First-principles data

formula; system; method; intrinsic atomic orbital partial charge on arsenic [e]; IAO ligand charge q(H₃SiO₄), mean per ligand [e]; mean IAO partial charge per oxo oxygen [e]; max q_IAO(H) [e]
aqueous [AsO2(H3SiO4)2]⁻; "tetrahedral, singlet, ligand bound by 2 O, protonated at O ×6; ligand, in any protonation state: silicate"; ωB97M-V/SMD//B3LYP-D4 with no outer waters; 2.13; -0.54; -1.03; 0.433